Calculations on AgAlS2 [No. 166] with HSE06 yield a calculated direct gap Eg,dir of 3.230 eV. In experiments on AgAlS2 (chalcopyrite, I-42d), the band gap is 3.13 eV.

With HSE06, we obtain for GaAl5PAs5 [No. 156] a calculated direct gap Eg,dir of 2.157 eV.

With r2SCAN0, we obtain for Ga2AlP2N [No. 119] a calculated direct gap Eg,dir of 2.430 eV.

Calculations on ScSbO4 [No. 65] (+0.8% uniaxial strain along [010]) with PBEsol yield a calculated direct gap Eg,dir of 1.551 eV.